Simulation summary

initially bare Al(111), after adsorbing 10.9 I per nm², 0.83 nm² cell
functional: r2SCAN+rVV10
remark: a rebuilt layer, which a real surface needn't reach; from a provisional projection
⟨ICOHP⟩ of intact Al–Al back bonds prior to surface modification (lifted surface Al bearing 1 added I): -2.21 eV
average ICOHP of the intact back bonds to Al after modification, for a lifted surface Al atom bonded to 1 added I: -3.14 eV